Simulation summary

[HSE06@PBE] zinc selenide, -2% uniaxial deformation along [111]: calculated smallest direct gap = 2.323 eV; vs experiment: unstrained ZnSe (zincblende, F-43m): band gap = 2.82 eV (direct)